Simulation summary

With r²SCAN, we obtain for substitutional Ni on Si sites at the (110) twin boundary of MnP-type NiSi (substituting for Si 1.0 Å from the boundary plane, one antisite atom per 0.68 nm²) (remark: not checked against measurements) a segregation energy relative to a substitutional site in bulk NiSi (negative = favorable segregation) of -0.65 eV.